Relaxed structures from a DFT study of the gas-phase reaction Al(CH3CH(CH3)O)(CH3)2 + Si(O)(OSiH3)2 → Al(OSi(OSiH3)2(OCH(CH3)2))(CH3)2; second reactant: a molecular model of a silanone, surface modeled: silica

They can include metastable forms and fragments. Learned potentials proposed many of the starting structures.

A free molecule (1 Al, 5 C, 19 H, 4 O and 3 Si atoms, singlet), relaxed in ωB97X-D3(BJ):
32
pbc="F F F"
Al -0.11 1.668 -0.408
C -0.82 1.896 -2.215
H -0.036 1.805 -2.986
H -1.275 2.894 -2.34
H -1.606 1.158 -2.453
C 1.563 2.501 0.158
H 1.489 3.603 0.175
H 1.871 2.182 1.168
H 2.389 2.255 -0.533
C 2.004 -1.613 0.451
H 2.613 -2.473 0.133
H 1.65 -1.801 1.475
H 2.639 -0.714 0.458
C 0.832 -1.417 -0.499
H 0.164 -2.295 -0.461
C 1.252 -1.157 -1.936
H 1.822 -2.013 -2.327
H 1.891 -0.261 -1.99
H 0.372 -0.997 -2.575
O 0.053 -0.286 -0.056
Si -1.215 -0.164 1.065
O -1.365 1.41 0.864
O -0.751 -0.684 2.522
Si 0.072 0.031 3.761
H -0.806 0.987 4.475
H 1.265 0.739 3.233
H 0.503 -1.048 4.681
O -2.423 -1.124 0.583
Si -3.314 -1.235 -0.799
H -2.415 -1.571 -1.935
H -4.004 0.047 -1.079
H -4.302 -2.322 -0.61
